{"compound": "Rb2KCdCl5", "space_group": "Pmm2", "method": "r2SCAN+rVV10", "net moment [μB/atom]": 0.0}